Simulation summary

Q: What does non-SCC DFTB (tight binding) give for SiO2 (C2221) (-4.5% biaxial strain in the (100) plane, other dimensions held)?
A: The strain energy is 18.08 meV per atom and the mean in-plane stress (negative in compression) is -4.873 GPa.

Q: What does PET-OMat-S (machine-learned potential) give for BiCuOTe (#129) (-1% isotropic strain within the (100) plane)?
A: The strain energy is 1.283 meV per atom and the mean in-plane stress (negative in compression) is -1.082 GPa.

Q: What does GGA-PBEsol give for Ca2WTeO8 (I-4) (-3% biaxial strain in the (100) plane)?
A: The strain energy is 4.645 meV per atom and the mean in-plane stress (negative in compression) is -1.375 GPa.

Task: estimate the GFN1-xTB (tight binding) result for ordered Ge0.375Si0.625 (#38) (-2.4% axial strain in the [010] direction).
Answer: strain energy 4.797 meV per atom and axial stress under uniaxial loading (tensile positive) -2.794 GPa

Q: What does PET-MAD-S 1.6 (machine-learned potential) give for Ruddlesden-Popper Zr2Ba3S7 (#139) ((001) in-plane biaxial strain of -2.4%, no out-of-plane cell relaxation)?
A: The strain energy is 16.12 meV per atom and the mean in-plane stress (negative in compression) is -4.267 GPa.

Q: What does CHGNet 0.3.0 (machine-learned potential) give for ordered Na0.5Li0.5NbO3 (#146) ((0001) in-plane biaxial strain of +2%, no out-of-plane cell relaxation)?
A: The strain energy is 3.882 meV per atom and the mean in-plane stress (negative in compression) is 2.487 GPa.

Task: estimate the GGA-PBEsol result for ordered Sn0.25Ge0.125Si0.625 (#8) (uniaxial ε_[001] = +2.4%, ε_⊥ = 0).
Answer: strain energy 4.695 meV per atom and axial stress under uniaxial loading (tensile positive) 2.742 GPa

Task: estimate the PBE+rVV10L result for WSeTe (#156) (-2.4% isotropic strain within the (0001) plane).
Answer: strain energy 16.72 meV per atom and mean in-plane stress (negative in compression) -4.964 GPa

Q: What does GGA-PBE give for Ge3Si3N8 (R3) (-3.6% biaxial strain in the (0001) plane) (remark: doubtful)?
A: The strain energy is 45.99 meV per atom.

Q: What does MACE-MPA-0 (machine-learned potential) give for CuZnCr4O8 (I-4m2) (+3.6% biaxial strain in the (100) plane) (remark: doubtful)?
A: The strain energy is 20.95 meV per atom and the mean in-plane stress (negative in compression) is 8.793 GPa.

Q: What does rigid-ion Morse (force field) give for ordered Mg0.5Zn0.5O (#166) (-2.4% isotropic strain within the (0001) plane)?
A: The strain energy is 13.15 meV per atom and the mean in-plane stress (negative in compression) is -9.847 GPa.

Task: estimate the revPBE+D3(BJ) result for monoclinic sodium carbonate ((100) in-plane biaxial strain of +3.6%, no out-of-plane cell relaxation).
Answer: strain energy 10.99 meV per atom and mean in-plane stress (negative in compression) 3.893 GPa

Q: What does EAM (force field) give for AuNi4Co2Fe (#25) (-2% isotropic strain within the (100) plane)?
A: The strain energy is 5.079 meV per atom and the mean in-plane stress (negative in compression) is -3.683 GPa.

Q: What does MACE-MPA-0 (machine-learned potential) give for a sheet of WS2 (+4.5% uniaxial strain along a shortest lattice vector)?
A: The strain energy is 22.73 meV per atom and the 2D uniaxial stress σ (positive in tension) is 5.170 N/m.

Q: What does SevenNet-l3i5+D3(BJ) (machine-learned potential) give for ordered MoSSe0.25Te0.75 (#8) (+1.6% isotropic strain within the (100) plane)?
A: The strain energy is 5.514 meV per atom and the mean in-plane stress (negative in compression) is 2.716 GPa.

Q: What does GGA-PBEsol give for LiNbO3-type lithium tantalate (uniaxial ε_[11-20] = +1%, ε_⊥ = 0)?
A: The strain energy is 0.586 meV per atom and the axial stress under uniaxial loading (tensile positive) is 2.309 GPa.